DFT results

We ran PBEsol ΔSCF on r2SCAN+rVV10 geometries on an F atom (in F5W; bonded to W) of the adsorbed product of the step O-H* + WF6 → O-WF5* + HF on hydroxylated α-Al2O3(0001), with 15.3 bridging OH per nm² (coverage 0.73 per nm²) (remark: not checked against measurements; the product may have lower forms; less sure, as electrons probably drifted into a level that the hole pulls down) and found that its core-level F 1s binding-energy shift (relative to F bonded to W in gaseous WF6) is -4.43 eV. We ran PBEsol ΔSCF on r2SCAN+rVV10 geometries on an F atom (in F4H2NW; bonded to W; accepting 2 H bonds from O; one of 4 alike) of the adsorbed product of the step O-WF5* + NH3 → O-WF4(NH2)* + HF (earlier: WF6 binds at O-H and loses F as HF) on SiO2(101) (α-cristobalite, single SiOH: 4.9 nm⁻²) (at a coverage of 0.61/nm²) (remark: not checked against measurements; the product may have lower forms) and found that its core-level F 1s binding-energy shift (relative to F bonded to W in gaseous WF6) is -2.03 eV.